Computed values

At the DFT-PBE level, CoNi3Ge2Si2 (Pm) (+0.8% biaxial strain in the (010) plane) shows a density of states within about 0.2 eV of the Fermi energy of 0.306 states/eV per atom, a strain energy E<sub>s</sub> of 0.399 meV/atom and an average in-plane stress (tensile positive) of 0.802 GPa.
At the DFT-PBE level, Tl (P63/mmc) (+1% biaxial strain in the (0001) plane, other dimensions held) shows a longest Tl bond length in the first coordination shell of 3.653 angstrom.